DFT results

(001)-oriented tetragonal ordered Mg0.5Zn0.5O surface (I41/amd), slab thickness = 10.6 Å; PBE0@PBE; ionization energy 6.27 eV
(100)-oriented orthorhombic Zn2HgSeTe2 surface (Imm2), slab thickness = 6.4 Å; PBEsol; mean distance to the nearest neighbour 2.548 Å; distance between the film's outermost nuclei 4.974 Å; shortest distance between two atoms 2.401 Å
InGaO3 (R-3); revPBE; calculated band gap 1.87 eV; vs experimental value: InGaO3 (β-Ga2O3 type, C2/m): band gap 3.3 eV (approximate)
B1 ScN, neutral F in an interstitial position, 32-atom simulation cell; PBE; largest shift of a host atom 0.285 Å